[DFT-r2SCAN] cubic RuAl (ruthenium aluminide) in Pm-3m, suspended (110)-oriented film, 1.05 nm in thickness,, 5-atomic-layer slab, ordered N adsorption on the top side at 7.9 × 10¹⁴ atoms/cm², conduction along [001] at 300 K, site-projected within atomic spheres (remark: magnetic here, unlike the bulk, perhaps spuriously; functionals differ widely on its moments): share of the ballistic conductance (on the adsorbed N) = 6.8 %, share of the ballistic conductance (layer 1 from the top, Al/Ru) = 17.7 %, share of the ballistic conductance (layer 2 from the top, Al/Ru) = 12.9 %, share of the ballistic conductance (layer 3 from the top, Al/Ru) = 16.2 %, share of the ballistic conductance (layer 4 from the top, Al/Ru) = 22.6 %, share of the ballistic conductance (layer 5 from the top, Al/Ru) = 23.8 %